{"formula": "the coincidence interface of Cu(111) with two sheets of 2H-MoS2", "case": "matched at 19:12 surface cells, rotated by 6.6°, MoS2 strained by -0.2% and -0.2%", "xc": "r2SCAN meta-GGA", "remark": "this method missed its lab check; an idealized interface", "adhesion work [J/m2]": 0.55}